Computed values

Ni2MnIn [Fm-3m] by r2SCANh => net magnetic moment μ 1.50 μB per atom [experiment: saturation moment per atom 1.1 μB]